formula	case	functional	remark	result
N site occupied by C in a stack of amorphous HfO2 between two TiN(001) contacts with an extra 5.2 O per nm²	at interface 1 in the electrode's terminating plane, bound to 1 Hf + 5 Ti, defect density 8.6×10¹³ per cm²	hybrid DFT (HSE06)	one site in one model; not checked against measurements	formation energy at the electrode's Fermi level (against graphite and N2 molecules) 1.91 eV
interstitial O in a stack of amorphous HfO2 and amorphous SiO2 between TiN(001) electrodes with 1.7 more O per nm²	10.9 Å from the electrode's outer plane at interface 2 (with the amorphous SiO2) and 0.1 Å from the boundary between the oxides, in the amorphous HfO2, 8.6×10¹³ per cm²	LAK	one site in one model; the defect moves or rebonds away from this site; includes a wider rearrangement of the stack; a lone defect's would differ; only one void was searched; not checked against measurements	formation energy at the electrode's Fermi level (against O2 molecules) -4.29 eV